DFT results

* Cl-covered m-HfO2(-111) surface with 2.3 nm⁻² terminal and 6.9 nm⁻² bridging Cl, surface Hf atom (bonded to 4 O and 3 Cl, and to O of the adsorbate; 1.9 Å below the adsorbate-free surface's top heavy atom) beside intact adsorbed MeOH, coverage 0.76 per nm²: r2SCAN ΔSCF on r2SCAN+rVV10 geometries (remark: its lab check passed, but had no case like this; less sure for a transition metal in a compound) XPS chemical shift of Hf 4f7/2 from the substrate component 0.35 eV, Hf 4f7/2 XPS shift due to initial-state effects, measured from the substrate's own peak 0.38 eV, screening component of the substrate-referenced hafnium 4f7/2 binding-energy shift -0.03 eV